| Formula | Functional | Remark | Result |
|---|---|---|---|
| In2O3–Ga2O3–MgO–ZnO glass (41.2 mol% In2O3, 26.9 mol% Ga2O3, 20.2 mol% MgO, 11.8 mol% ZnO) | r²SCAN with HSE06's shift | a learned potential made the glass | optical constant n at 633 nm 2.024 |
| SiO2–Al2O3–La2O3 glass (90.1 mol% SiO2, 5.5 mol% Al2O3, 4.4 mol% La2O3) | r²SCAN with HSE06's shift | a learned potential made the glass | optical constant n at 633 nm 1.536 |
| Ta2O5–HfO2–ZrO2 glass (49.3 mol% Ta2O5, 41.8 mol% HfO2, 9 mol% ZrO2) | r²SCAN with HSE06's shift | a learned potential made the glass | calculated Tauc-plot optical bandgap 4.74 eV; optical constant n at 633 nm 2.112 |
| Ag23As42Se35 glass (at.%) | r²SCAN with HSE06's shift | a learned potential made the glass; this method failed a lab check: Tauc gap, between like materials | calculated Tauc-plot optical bandgap 0.673 eV |
| amorphous In34Mg30Zn25Ga11 oxide | r²SCAN with HSE06's shift | a learned potential made the glass | optical constant n at 633 nm 1.971 |
| glassy Co40Fe30B20Nb10 | DFT-r2SCAN | a learned potential made the glass | ρ 7.992 g/cm^3; mean coordination 12.1; mean bond length 2.487 Å; formation energy per atom -0.0154 eV per atom |
| Si18As7Se40.5S34.5 glass (at.%) | a learned potential | - | ρ 2.819 g/cm^3; number density of atoms 31.82 atoms/nm³; mean coordination number ⟨r⟩ 2.437 |
| amorphous Hf75Sr19Al6 oxynitride with 28% N | r²SCAN with HSE06's shift | a learned potential made the glass | calculated Tauc-plot optical bandgap 3.83 eV; optical constant n at 633 nm 2.170 |
| Si52C26N22 glass (mass density 2.328 g cm⁻³) | r²SCAN+rVV10 | a learned potential made the glass | elastic modulus 159 GPa; mean bond length 1.902 Å; formation energy per atom -0.129 eV per atom; pressure (p) -6.4 GPa |
| amorphous As24Se56.2Te19.8 | a learned potential | - | ρ 4.579 g/cm^3; number density of atoms 31.48 atoms/nm³; mean coordination number ⟨r⟩ 2.267 |
| As22Se65.5S12.5 glass (at.%) | r²SCAN+D3 | a learned potential made the glass | formation energy per atom 0.0241 eV per atom |
| amorphous Ge27Sb21S39Se13 | r²SCAN with HSE06's shift | a learned potential made the glass; this method failed a lab check: Tauc gap, between like materials | calculated Tauc-plot optical bandgap 0.910 eV |
| Si0.95Zr0.05O1.38N0.41 glass | r²SCAN+rVV10 | a learned potential made the glass | ρ 2.694 g/cm^3; elastic modulus 106 GPa; cation coordination number (mean) 4.07; mean bond length 1.686 Å; formation energy per atom -2.48 eV per atom |
| Ge43Sb6Te23S28 glass (at.%) | r²SCAN with HSE06's shift | a learned potential made the glass | optical constant n at 1550 nm 3.951 |
| Ga2O3–SnO2–In2O3–WO3 glass (32.6 mol% Ga2O3, 39.4 mol% SnO2, 18.9 mol% In2O3, 9.1 mol% WO3) | r²SCAN+rVV10 | a learned potential made the glass | ρ 6.174 g/cm^3; elastic modulus 110 GPa; cation coordination number (mean) 5.25; mean bond length 2.011 Å; formation energy per atom -1.90 eV per atom |
| amorphous Hf61Sc28Ta11 oxide | r²SCAN with HSE06's shift | a learned potential made the glass | calculated Tauc-plot optical bandgap 5.14 eV; optical constant n at 633 nm 2.102 |